Calculations on a neutral In vacancy defect (site 5 of 8) in monoclinic ordered InP<sub>0.125</sub>As<sub>0.375</sub>Sb<sub>0.5</sub> (space group Pm) (32-atom cell, chemical potentials of the pure elements) with r²SCAN+SOC (remark: doubtful: it includes the strain energy of another functional's geometry) yield a defect formation energy of 3.02 eV.
Calculations on a neutral O vacancy (site 2 of 2) in LuSi2TaO8 (space group I-4m2) (36-atom cell, from the pure elements) with GGA-PBEsol yield a defect formation energy of 5.35 eV.
Calculations on a neutral Te vacancy defect (site 3 of 4) in rhombohedral ordered Cd<sub>0.6</sub>Zn<sub>0.4</sub>Se<sub>0.2</sub>Te<sub>0.8</sub> (space group R3m) (40-atom cell, chemical potentials of the pure elements) with HSE (remark: doubtful: it includes the strain energy of another functional's geometry) yield a defect formation energy of 3.13 eV.
Calculations on a neutral In-on-Pd antisite (site 3 of 3) in Ba2Pd4InSn3 (space group P-4m2) (30-atom cell, from the pure elements) with SCAN+rVV10 (remark: doubtful: it includes the strain energy of another functional's geometry) yield a defect formation energy of 0.37 eV.
With MACE-MPA-0 (machine-learned potential), we obtain for the neutral C self-interstitial in rhombohedral ScLiC<sub>2</sub>O<sub>6</sub> (space group R-3) (30-atom cell, chemical potentials of the pure elements) a defect formation energy of 3.73 eV.
With HSE, we obtain for neutral antisite Ni on the Ga sublattice in cubic GaNiRuMg (space group F-43m) (32-atom cell, chemical potentials of the pure elements) (remark: doubtful: it includes the strain energy of another functional's geometry) a defect formation energy of 2.52 eV.
With GGA-PBEsol, we obtain for a neutral Ni-on-Si antisite in CaCoNiSi2 (space group I-4m2) (25-atom cell, from the pure elements) a defect formation energy of 1.81 eV.
Calculations on neutral antisite Bi on the In sublattice in cubic BiInMg (space group F-43m) (24-atom cell, chemical potentials of the pure elements) with r²SCAN (remark: doubtful) yield a defect formation energy of 0.69 eV.